Calculated properties

SevenNet-0 (machine-learned potential) gives the (100) surface of Fe3Al in I4/mmm (10.0 Å film) a surface energy σ of 1.8 J/m2.
HSE06 gives Ag2B2S3Se in #5 a calculated width of the largest electronic gap close to E_F of 2.775 eV and a calculated HOMO-LUMO gap of 2.775 eV.
r2SCAN predicts that Ag3Te in #221 (remark: doubtful) has a density of electronic states g(E) within roughly 0.4 eV on either side of the Fermi level of 0.210 states/eV per atom.
HSE06+D3 gives the point defect Y_La in LaH2I in #164 (doped with 12.5% yttrium) a lattice parameter along the a axis of 4.056 Å, a cell parameter along the c axis of 11.44 Å, an avg. dopant–NN distance (7 neighbors) of 2.362 Å and a ΔV_atom/V_atom of -2.165 %.
PBEsol gives the point defect Te_Cl in CN5H4Cl in #9 (1/4 substitution) a lattice parameter along the a axis of 5.474 Å, a unit-cell parameter b of 10.78 Å, a cell parameter along the c axis of 10.11 Å, an avg. dopant–NN distance (4 neighbors) of 2.463 Å and a ΔV_atom/V_atom of 4.711 %.
PBEsol gives the (10-10) surface of In5AlAs6 in #157 (19.1 Å thick film) a surface energy σ of 0.5 J/m2.
mBEEF gives the (10-10) surface of Nb2W3Mo4 in #164 (7.7 Å thick film) a density of electronic states g(E) within roughly 0.2 eV on either side of the Fermi level of 0.809 states/eV per atom.
PBEsol predicts that the (010) surface of NbPtGe in #62 (9.8 Å thick film) has a density of electronic states g(E) within roughly 0.2 eV on either side of the Fermi level of 0.725 states/eV per atom.
r2SCAN predicts that the point defect Cl_Se (next to 1 Mg and 3 Zn) in ordered Mg0.5Zn0.5Se in #156 (1/18 substitution) has a lattice parameter along the a axis of 4.136 Å, a cell parameter along the c axis of 6.699 Å, an avg. dopant–NN distance (4 neighbors) of 2.680 Å and a ΔV_atom/V_atom of 1.422 %.
LDA predicts that the point defect Pb_In (site 2 of 2) in ordered MgIn0.8Ga0.2 in #123 (1/16 substitution) (remark: doubtful: it includes the strain energy of another functional's geometry) has a substitutional energy of 0.0 eV.
r2SCAN predicts that the point defect Cl_Se (site 7 of 7) in a sheet of ordered SnS0.25Se1.75 (1/21 substitution) has a lattice parameter along the a axis of 3.831 Å, a unit-cell parameter b of 13.20 Å, a distance between the outermost atomic planes of 3.272 Å, an avg. dopant–NN distance (3 neighbors) of 2.822 Å and a change in the in-plane area per atom of 0.277 %.
PET-OMat-S (machine-learned potential) predicts that the (100) surface of SrSnS2 in #11 (8.4 Å thick film) has a surface energy σ of 0.4 J/m2.
PBEsol gives the (110) surface of MgScAu2 in Fm-3m (9.3 Å film) a calculated energy band gap of 0.0 eV.
PBEsol predicts that NaTlS2 in #12 has a volume per atom of 22 Å3/atom.
PBEsol gives LaYNiCu in Amm2 a lowest q = 0 optical phonon frequency ν_opt (minus sign if imaginary) of 94.29 1/cm.
MACE-MPA-0 (machine-learned potential) gives Rb2PdP2 in #63 an E_f of -0.5 eV/atom.
r2SCAN gives BeHg4Te5 in #8 a volume per atom of 33 Å3/atom.
PBEsol+DMFT predicts that ZrVN2 in #123 has a largest long-lived d-shell local moment in the paramagnetic state of 2.361 μB and a maximum instantaneous local moment of a d shell of 2.645 μB.
optB86b-vdW predicts that the (001) surface of KAu3Sn3 in #59 (9.3 Å thick film) has a density of electronic states g(E) within roughly 0.2 eV on either side of the Fermi level of 0.431 states/eV per atom.
AM05 gives the neutral point defect P_In (site 1 of 3) in ordered In0.875Ga0.125P in #42 (32-atom host supercell, chemical potentials taken from the elemental phases) (remark: doubtful: it includes the strain energy of another functional's geometry) an E_form of 2.2 eV.
HSEsol predicts that the (100) surface of Cd4HgS3Se2 in #44 (8.4 Å thick film) has an electron affinity χ of 4.3 eV.
HSE06 predicts that the (100) surface of PdAuAgIn in I-4m2 (10.4 Å film) (remark: doubtful) has a density of electronic states g(E) within roughly 0.2 eV on either side of the Fermi level of 0.312 states/eV per atom.
HSE06@PBE gives the (11-20) surface of GaAl2As3 in P3m1 (6.0 Å film) an electron affinity χ of 4.7 eV.
LDA predicts that the point defect Sb_Sn in PbSnTe2 in #38 (1/6 substitution) (remark: doubtful: it includes the strain energy of another functional's geometry) has a substitutional energy of 0.5 eV.